Computed values

Within r2SCAN on HSE06 geometries, S on N's site next to a vacancy of Ga in wurtzite GaN (P63mc) (charge 0, spin 1, about C1 symmetry, nucleus: Ga with 4 N at 1.92 to 1.95 Å, 1.93 Å from the atom with the most spin) is found to have a nuclear quadrupole coupling constant (NQCC) of gallium-69 of 11.7 MHz and a N↑ − N↓ in the atom's Voronoi cell of -0.006 electrons.